With r2SCAN+U+rVV10, we obtain for lead manganese niobium oxide (Pb₂MnNbO₆) in Cm, monoclinic a maximum atomic magnetic moment μ_max of 3.27 μB, a μ_0M_s of 0.00 T and an energy of the lowest non-ferromagnetic order relative to the ferromagnetic state of -8 meV per magnetic atom.
Calculations on intermetallic La₂NiCu₃ in Pmm2, orthorhombic with DFT (r2SCAN) yield a density of 7.22 g cm⁻³, a decomposition energy ΔE_d (compound minus competing phases) of 7 meV/atom, a cohesive energy of 4.24 eV/atom and a total density of states (TDOS) at E_F of 0.73 per eV per atom.
With DFT (r2SCAN), we obtain for antiperovskite Ca₃PbO in Pm3̄m, cubic a calculated VBM–CBM gap of 0.19 eV.
With DFT (PBE), we obtain for lithium chromium germanide (LiCrGe) in F4̄3m, cubic a maximum atomic magnetic moment μ_max of 3.02 μB, a μ_0M_s of 0.68 T, an absolute DOS spin polarization at E_F of 99 % and an energy of the lowest non-ferromagnetic order relative to the ferromagnetic state of 185 meV per magnetic atom.
With DFT (r2SCAN), we obtain for HfAl2 in P6/mmm a bulk modulus of 120 GPa.
With DFT (r2SCAN), we obtain for CaH(NH₂) in Pnma, orthorhombic a density of 1.73 g cm⁻³, a decomposition energy ΔE_d (compound minus competing phases) of 63 meV/atom and a cohesive energy of 3.39 eV/atom.
With DFT (r2SCAN), we obtain for Mg4MnS5 in I4/mmm a rigidity modulus of 55 GPa and a modulus of elasticity of 135 GPa.
With DFT (PBE), we obtain for zirconium iron silicide (ZrFeSi₃) in Cmmm, orthorhombic a density of 5.02 g cm⁻³, a decomposition energy ΔE_d (compound minus competing phases) of 109 meV/atom, a cohesive energy of 5.49 eV/atom and a total density of states (TDOS) at E_F of 0.60 per eV per atom.